Computed values

Q: What does PBE give for Ti3VSi4 (Pmmm)?
A: The formation energy is -0.47 eV/atom.

Q: What does MACE-MPA-0 (machine-learned potential) give for TiTeSe (P3m1) (remark: doubtful: it includes the strain energy of another functional's geometry)?
A: The formation energy is -0.93 eV/atom.

Q: What does PET-OMat-S (machine-learned potential) give for Si2CGe (P3m1)?
A: The formation energy is 0.34 eV/atom.

Q: What does LDA give for Hf4MoTa5Si6 (P3) (remark: doubtful: it includes the strain energy of another functional's geometry)?
A: The formation energy is -0.63 eV/atom.

Task: estimate the r2SCAN result for SnSi3 (R3m) (remark: doubtful: it includes the strain energy of another functional's geometry).
Answer: formation energy 0.14 eV/atom

Q: What does PBE give for LuInGa2O6 (Cm)?
A: The formation energy is -2.15 eV/atom.

Q: What does r2SCAN give for MoGeC2 (P3m1)?
A: The formation energy is 0.46 eV/atom.

Q: What does PBE+U give for KAuFeF5 (Imma)?
A: The formation energy is -2.27 eV/atom.

Q: What does AM05 give for vanadium(IV) sulfide (P4_2/mnm) (remark: doubtful: it includes the strain energy of another functional's geometry)?
A: The formation energy is -0.82 eV/atom.

Task: estimate the PBE result for Zr3TiN2 (Pm) (remark: doubtful: it includes the strain energy of another functional's geometry).
Answer: formation energy -1.24 eV/atom

Task: estimate the LDA result for TaHfTe4 (P2/m) (remark: doubtful: it includes the strain energy of another functional's geometry).
Answer: formation energy -0.53 eV/atom

Task: estimate the SevenNet-l3i5+D3(BJ) (machine-learned potential) result for ordered BaZr0.5Ti0.5O3 (Pmm2).
Answer: formation energy -3.24 eV/atom